DFT results

As measured, NaCl (Fm-3m) has an electron affinity of 0.5 eV (single crystal, from Ag vacuum threshold minus Ag contact barrier, internal photoemission threshold).
Task: estimate the HSEsol result for NaCl(1 1 0) surface (9.9 Å film).
Answer: EA 1.63 eV